Computed values

GaN (P63mc) at a doping level of 2.7×10²¹ cm⁻³ (6.25% substitution of Ga by Al), neutral dopants in a periodic supercell, undoped r2SCAN lattice parameters, without SOC by LAK on r2SCAN geometries (remark: not checked against measurements) → number of free carriers per dopant in the host's bands 0.00
AlAs (F-43m) with 6.25% of the Al atoms replaced by C (1.4×10²¹ cm⁻³), neutral dopants in a periodic supercell, undoped r2SCAN lattice parameters, without SOC by HSE06 on r2SCAN geometries (remark: not checked against measurements; one dopant per cell can't show mixed charge states) → number of free carriers per dopant in the host's bands 0.00
SiGe (F-43m) with Mn on 3.12% of the Ge sites (7.3×10²⁰ cm⁻³), ordered alloy, periodic array of neutral dopants, at the undoped r2SCAN lattice, no spin-orbit coupling by HSE06 on r2SCAN geometries (remark: not checked against measurements; one dopant per cell can't show mixed charge states) → number of free carriers per dopant in the host's bands 0.00
InP:Al (F-43m, N_Al = 3.1×10²⁰ cm⁻³, 1.56% of In sites), regular array of uncharged dopant atoms, r2SCAN+rVV10-optimized cell of the undoped host, spin-orbit effects omitted by LAK on r2SCAN geometries (remark: not checked against measurements) → number of free carriers per dopant in the host's bands 0.00
InP:Sb (F-43m, N_Sb = 6.1×10²⁰ cm⁻³, 3.12% of P sites), regular array of uncharged dopant atoms, r2SCAN+rVV10-optimized cell of the undoped host, spin-orbit effects omitted by LAK on r2SCAN geometries (remark: not checked against measurements) → number of free carriers per dopant in the host's bands 0.00
InP (F-43m) with Y on 6.25% of the In sites (1.2×10²¹ cm⁻³), periodic array of neutral dopants, at the undoped r2SCAN+rVV10 lattice, no spin-orbit coupling by HSE06 on r2SCAN geometries (remark: not checked against measurements) → number of free carriers per dopant in the host's bands 0.00, calculated band gap of the undoped host 1.389 eV, calculated gap between the doped cell's filled and empty bands (at the sampled k-points) 1.655 eV
InGaZnO4 (R3m) with Sc on 11.1% of the In sites (1.4×10²¹ cm⁻³), crystal with Ga and Zn in separate layers, periodic array of neutral dopants, at the undoped r2SCAN lattice, no spin-orbit coupling by LAK on r2SCAN geometries (remark: not checked against measurements) → number of free carriers per dopant in the host's bands 0.00
ZnO (P63mc) with Re on 2.78% of the Zn sites (1.2×10²¹ cm⁻³), periodic array of neutral dopants, at the undoped r2SCAN lattice, site symmetry 1, no spin-orbit coupling by r2SCAN meta-GGA (remark: not checked against measurements; another form is close in energy, and other methods may prefer it; one dopant per cell can't show mixed charge states) → number of free carriers per dopant in the host's bands 0.00